Simulation summary

| compound | case | functional | remark | result |
|---|---|---|---|---|
| the aqueous reaction H2SO4 + Al(OH)2(OAl(OH)2(H2O))(H2O) → S(O)2(OH)(OAl(OH)2(H2O)) + Al(OH)3(H2O) | undissociated molecules at 1 mol/L in pure water, no explicit solvent | LC-ωPBE-D3(BJ)/SMD//B3LYP-D4 | checked against only a few measurements | ΔrG(25 °C) -19.3 kJ mol⁻¹ |
| reaction H2O + Zr(OH)3(NHZr(OH)3) → Zr(OH)3(NH2) + Zr(OH)4 in aqueous solution | 1 M undissociated species in pure water, implicit solvent only | ωB97M-V/SMD//B3LYP-D4 | checked against only a few measurements | ΔrG(25 °C) -75.2 kJ mol⁻¹; ΔrE (electronic) -47.3 kJ mol⁻¹ |
| reaction H2O2 + Hf(OH)3(OAl(OH)2(H2O)) → Hf(OH)3(OOH) + Al(OH)3(H2O) in aqueous solution | 1 M undissociated species in pure water, implicit solvent only | DLPNO-CCSD(T)/CBS//B3LYP-D4 plus ωB97M-V/SMD solvation | checked against only a few measurements | ΔrG(25 °C) 9.6 kJ mol⁻¹ |
| aqueous reaction Si(OH)3(C≡CH) + H2O → C2H2 + Si(OH)4 | 1 M undissociated species in pure water, implicit solvent only | ωB97M-V/SMD//B3LYP-D4 | checked against only a few measurements | ΔrG(25 °C) -68.8 kJ mol⁻¹; ΔrE (electronic) -62.6 kJ mol⁻¹ |
| the aqueous reaction HCl + Y(OH)2(OYF(OH)(H2O))(H2O) → YFCl(OH)(H2O) + Y(OH)3(H2O) | undissociated molecules at 1 mol/L in pure water, no explicit solvent | ωB97M-V/C-PCM//B3LYP-D4 | checked against only a few measurements | ΔrG(25 °C) -26.6 kJ mol⁻¹ |
| solution-phase reaction CH3C(O)OOH + SiH(SiH3)2(OSiH3) → CH3COOH + SiH(SiH3)(OSiH3)2 (solvent: water) | 1 M undissociated species in pure water, implicit solvent only | r2SCAN-D4/SMD//B3LYP-D4 | checked against only a few measurements | ΔrG(25 °C) -509.1 kJ mol⁻¹ |
| formation of SiF(OH)(CH3)2 and Si(OH)4 from Si(OH)(CH3)2(OSi(OH)3) and HF in aqueous solution | 1 M undissociated species in pure water, implicit solvent only | DLPNO-CCSD(T)/CBS//B3LYP-D4 plus ωB97M-V/SMD solvation | checked against only a few measurements; the continuum hydrates HF too weakly | ΔrG(25 °C) -37.4 kJ mol⁻¹ |
| the aqueous reaction HF + H14F2Si10 (SMILES F[Si]1(F)[SiH]2[SiH2][SiH]3[SiH2][SiH]([SiH2]2)[SiH2][SiH]1[SiH2]3) → H15F3Si10 (SMILES F[Si](F)(F)[SiH]1[SiH2][SiH]2[SiH2][SiH2][SiH2][SiH]([SiH2]2)[SiH2]1) | undissociated molecules at 1 mol/L in pure water, no explicit solvent | DLPNO-CCSD(T)/CBS//B3LYP-D4 plus ωB97M-V/SMD solvation | checked against only a few measurements; the continuum hydrates HF too weakly | ΔrG(25 °C) -105.7 kJ mol⁻¹ |